DFT results

When Ca2Ge5La3 (space group C2221, No. 20) is calculated with r2SCAN meta-GGA, the mean atomic volume is 26.7 A^3/atom.